Calculated properties

Within DFT (r2SCAN), HfSrF6 (Fm-3m, cubic) is found to have a density of 3.658 g/cm³, a mean distance to the nearest neighbour of 2.054 Å, a lattice constant a of 8.837 Å and a mean distance from the Sr site to its 6 nearest neighbours of 2.416 Å.
Within DFT (r2SCAN), TlYSe2 (P63/mmc, hexagonal) (+2% biaxial strain in the (0001) plane, other dimensions held) is found to have a lowest optical phonon at the zone centre (negative if imaginary) of 30.37 cm⁻¹, a mean electronic relative permittivity of 6.981, a long-wavelength refractive index (mean over directions) of 2.642 and a birefringence (extraordinary less ordinary index) of 0.113.
Cu5Mg (Cmmm, orthorhombic) (on the lattice of MgNi5) was studied in DFT (LDA), where its density of states within about 0.2 eV of the Fermi level equals 0.286 states/eV per atom.
Within WC, AlInBP3 (Cm, monoclinic) (+2.4% uniaxial strain along [010]) is found to have an energy relative to the unstrained cell of 4.123 meV/atom and a uniaxial stress, positive in tension of 3.042 GPa.
Within DFT-PBEsol, BiCu3S2Te2 (Cmm2, orthorhombic) is found to have a density of states within about 0.2 eV of the Fermi level of 0.477 states/eV per atom.
BaSr2Sc3Sn3H3 (R32) was studied in DFT-PBEsol, where its elastic Debye temperature equals 275.0 K.
Within DFT (r2SCAN), Al2Ag3Ca (Cmmm, orthorhombic) is found to have a density of states within about 0.2 eV of the Fermi level of 0.321 states/eV per atom, a Drude plasma energy (mean over directions) of 5.518 eV and a resistivity times mean free path, ρλ (mean over directions) of 14.34 10⁻¹⁶ Ω m².
VPdSi2 (P4/mmm) was studied in SG4, where its formation energy equals -0.44 eV/atom.